{"formula": "Si(100)-(2×1) with coadsorbed NH2 and H (one pair per dimer, all NH2 along one edge of the dimer row)", "case": "band of the Si-N stretch of NH2 bonded to Si (mixed with the motion of the slab's own bonds; one mode per cell) at the reacting site before the step N-H* + SiMe3(NMe2) → N-SiMe3* + HNMe2, supercell cross-section 1.2 nm²", "xc": "rev-vdW-DF2", "remark": "not checked against measurements", "absolute IR intensity A per cell (E-field perpendicular to the surface) [km/mol]": 9.1}
{"formula": "Q³ α-cristobalite SiO2(101) surface (4.9 SiOH nm⁻²)", "case": "band of the bend of CH bonded to two C and Hf (mixed with the C-C stretch of CH bonded to two C and Hf; the 3rd highest in wavenumber of 6 such; 2 modes per cell) at the reacting site after the step O-Hf(C5H5)(NMe2)2* → O-HfH(C5H5)(NMe2)* + MeN=CH2 (earlier: HfCp(NMe2)3 binds at O-H and loses NMe2 as HNMe2), supercell cross-section 1.6 nm²", "xc": "GGA-PBEsol", "remark": "not checked against measurements; the product may have lower forms", "absolute IR intensity A per cell (E-field perpendicular to the surface) [km/mol]": 14}